DFT results

the reaction IrH(PF3)4(g) + 1/2 Si2H6(g) → IrSi(s) + 4 PF3(g) + 2 H2(g) by optB88-vdW//rev-vdW-DF2 (remark: this method missed its lab check, putting depositions too far uphill) → reaction energy (electronic) 0.52 eV, ΔG at 200 °C with each gas at 1 bar -2.88 eV, ΔG at 300 °C with each gas at 1 bar -3.51 eV, ΔG at 400 °C with each gas at 1 bar -4.14 eV